DFT results

We ran DFT-r2SCAN on the Mg–Si complex (MgIn–SiIn) in InP (charge 0, Cs symmetry, local vibrational mode: the highest of 12 found about its light atoms, mainly a stretch of P-Si) (remark: further local modes may be missing) and found that its change in harmonic wavenumber when the defect's silicon-28 atom is replaced by silicon-30 is -8.6 cm⁻¹.
We ran DFT-r2SCAN on Ca on Y's site next to N on O's site in cubic Y2O3 (Ia-3) (charge +3, C1 symmetry, local vibrational mode: the 3rd highest of 3, mostly of atoms other than the defect's N) (remark: its lab check passed, but had no case like this) and found that its Δω_harm (¹⁴N → ¹⁵N at the defect N) is -1.6 cm⁻¹.
When the Ag–Al complex (AgZn–AlZn) in OZn (charge 0, C1 symmetry, local vibrational mode: the 8th highest of 8, in a phonon gap) is calculated with DFT-r2SCAN (remark: its lab check passed, but had no case like this), the ¹⁶O → ¹⁸O isotope shift of the harmonic frequency for an O atom 1.75 Å from the defect Al atom is -5.5 cm⁻¹.
When the S–Sn complex (SO–SnHf) in baddeleyite-type HfO2 (charge +4, at a 3-fold site of O, C1 symmetry, local vibrational mode: the 2nd highest of 2, mainly a stretch of O-S) is calculated with DFT-r2SCAN (remark: its lab check passed, but had no case like this), the harmonic frequency shift Δω for ³⁴S relative to ³²S at the defect's sulfur site is -6.6 cm⁻¹ and the ¹⁶O → ¹⁸O isotope shift of the harmonic frequency for an O atom 1.59 Å from the defect S atom is -30.9 cm⁻¹.